Computed values

Ti3ZrO8 (space group C222), +1.6% biaxial strain in the (010) plane | r2SCAN | E_strain: 5.454 meV per atom | mean biaxial stress (tension positive): 4.531 GPa
α-TiNBr (space group Pmmn), +1.5% biaxial strain in the (001) plane, other dimensions held | PET-OMAD-S+D3(BJ) (machine-learned potential) | E_strain: 5.855 meV per atom | mean biaxial stress (tension positive): 3.603 GPa
In5S5Cl (space group P2_1/m), +2.25% biaxial strain in the (001) plane, other dimensions held | PBE | E_strain: 5.602 meV per atom | mean biaxial stress (tension positive): 1.547 GPa
Mg2CdZnSe4 (space group P4/mmm), -0.75% biaxial strain in the (110) plane | SevenNet-0 (machine-learned potential) | E_strain: 0.881 meV per atom | mean biaxial stress (tension positive): -0.883 GPa
MoW3Se8 (space group Imm2), +0.8% biaxial strain in the (010) plane | GFN1-xTB (tight binding) | E_strain: 1.440 meV per atom | mean biaxial stress (tension positive): 1.473 GPa
LiH (space group Fm-3m), -0.8% uniaxial strain along [111] | PBEsol | E_strain: 0.253 meV per atom | longitudinal stress in uniaxial tension (+) or compression (−): -0.812 GPa
w-BN, +2% biaxial strain in the (11-20) plane | PBEsol+D3(BJ) | E_strain: 14.63 meV per atom | mean biaxial stress (tension positive): 19.57 GPa
Cd3SeTe2 (space group P3m1), +1% uniaxial strain along [1-100] | PBE | E_strain: 0.339 meV per atom | longitudinal stress in uniaxial tension (+) or compression (−): 0.384 GPa
Al2PAs (space group R3m), -1.5% uniaxial strain along [11-20] | GFN1-xTB (tight binding) | E_strain: 1.429 meV per atom | longitudinal stress in uniaxial tension (+) or compression (−): -1.441 GPa
AlInSb2 (space group Cm), -1% uniaxial strain along [010] | MACE-MPA-0 (machine-learned potential) | E_strain: 0.312 meV per atom | longitudinal stress in uniaxial tension (+) or compression (−): -0.379 GPa
InPt5P (space group P4/mmm), -0.75% biaxial strain in the (001) plane | MACE-MPA-0 (machine-learned potential) | E_strain: 1.670 meV per atom | mean biaxial stress (tension positive): -2.269 GPa
SnK4O4 (space group P-1), -0.5% biaxial strain in the (001) plane | MACE-MPA-0 (machine-learned potential) | E_strain: 0.171 meV per atom | mean biaxial stress (tension positive): -0.259 GPa
Sn2OF2 (space group C2/m), -0.5% biaxial strain in the (001) plane | rev-vdW-DF2 | E_strain: 0.255 meV per atom | mean biaxial stress (tension positive): -0.158 GPa
LaGaO3 (space group Imma), +0.75% biaxial strain in the (010) plane | PET-MAD-S 1.6 (machine-learned potential) | E_strain: 1.332 meV per atom | mean biaxial stress (tension positive): 2.366 GPa
ZnSn7O8 (space group Pmm2), -1.5% biaxial strain in the (001) plane | PET-OMat-S+D3(BJ) (machine-learned potential) | E_strain: 4.027 meV per atom | mean biaxial stress (tension positive): -2.583 GPa
LiAsF6 (space group R-3), -2% uniaxial strain along [11-20] | PBEsol | E_strain: 0.585 meV per atom | longitudinal stress in uniaxial tension (+) or compression (−): -0.605 GPa
In6P4SbAs (space group C2), +5.4% shear strain between [100] and [010] | PBE | E_strain: 8.941 meV per atom | shear stress τ: 1.906 GPa
Ti3Zr2N5 (space group R-3m), +1.5% shear strain between [0001] and [1-100] | PET-MAD-S 1.6 (machine-learned potential) | E_strain: 1.339 meV per atom | shear stress τ: 2.716 GPa
AlGa3N4 (space group P-43m), +1% uniaxial strain along [111], other dimensions held | PBE | E_strain: 1.280 meV per atom | longitudinal stress in uniaxial tension (+) or compression (−): 3.723 GPa
PtSnS3Se (space group P3m1), +0.8% biaxial strain in the (0001) plane | optB88-vdW | E_strain: 1.475 meV per atom | mean biaxial stress (tension positive): 1.313 GPa
Zn2SeTe (space group P3m1), -0.75% biaxial strain in the (11-20) plane | Stillinger-Weber (force field) | E_strain: 1.175 meV per atom | mean biaxial stress (tension positive): -0.978 GPa
Co2TaTiSi2 (space group Pmn2_1), +1.5% uniaxial strain along [001] | MACE-MPA-0 (machine-learned potential) | E_strain: 2.268 meV per atom | longitudinal stress in uniaxial tension (+) or compression (−): 3.686 GPa
Ge13Si3 (space group Cm), -1.5% uniaxial strain along [010] | PET-OMAD-S (machine-learned potential) | E_strain: 1.792 meV per atom | longitudinal stress in uniaxial tension (+) or compression (−): -1.716 GPa
SiO2 (space group Fd-3m), +1% biaxial strain in the (111) plane, other dimensions held | non-SCC DFTB (tight binding) | E_strain: 3.782 meV per atom | mean biaxial stress (tension positive): 3.666 GPa